Computed values

We ran B2GP-PLYP-D3(BJ)//ωB97X-D3(BJ) on the gas-phase dissociative ionization e⁻ + GeCl2(NMe2) → GeCl2⁺ + NMe2 + 2 e⁻ (remark: not checked against measurements) and found that its 0 K thermochemical limit for the reaction is 11.40 eV.

When the dissociative attachment process e + SiH(NCO) → H + Si(NCO)⁻ in the gas phase is calculated with PBE0-D3(BJ)//ωB97X-D3(BJ) (remark: not checked against measurements), the 0 K thermochemical limit for the reaction is 1.59 eV.

We ran B2GP-PLYP-D3(BJ)//ωB97X-D3(BJ) on the gas-phase dissociative electron attachment e⁻ + TaCl(OEt) → TaCl⁻ + OEt (remark: not checked against measurements; a ground state's spin is unsure; a structure keeps a stray imaginary mode) and found that its 0 K thermochemical limit for the reaction is 4.44 eV.

When the gas-phase dissociative ionization e⁻ + FeCpCl(CO) → FeCl(CO)⁺ + Cp + 2 e⁻ is calculated with ωB97M-V//ωB97X-D3(BJ) (remark: not checked against measurements; a ground state's spin is unsure), the 0 K thermochemical limit for the reaction is 10.60 eV.

We ran B2GP-PLYP-D3(BJ)//ωB97X-D3(BJ) on the gas-phase ion-pair formation e⁻ + Si(OMe)3(OiPr) → Si(OMe)2(OiPr)⁺ + OCH3⁻ + e⁻ (remark: not checked against measurements) and found that its 0 K thermochemical limit for the reaction is 9.63 eV.

When the gas-phase reaction e + YCl$_{3}$(OH$_{2}$) → H$_{2}$O⁺ + YCl$_{3}$ + 2e is calculated with ωB97M-V//ωB97X-D3(BJ) (remark: not checked against measurements), the 0 K thermochemical limit for the reaction is 13.66 eV.

We ran r2SCAN-D4//ωB97X-D3(BJ) on the gas-phase dissociative electron attachment e⁻ + TiCl3(NSi2H6) → TiCl2(NSi2H6)⁻ + Cl (remark: not checked against measurements) and found that its 0 K thermochemical limit for the reaction is 2.66 eV.

When the gas-phase dissociative ionization e⁻ + Bi(OtBu) → Bi + OtBu⁺ (rearranged) + 2 e⁻ is calculated with r2SCAN-D4//ωB97X-D3(BJ) (remark: not checked against measurements), the 0 K thermochemical limit for the reaction is 8.15 eV.